Simulation summary

r2SCAN meta-GGA run on YScO₂S (P2₁/m, no. 11) finished: formation energy per atom = -3.38 eV/atom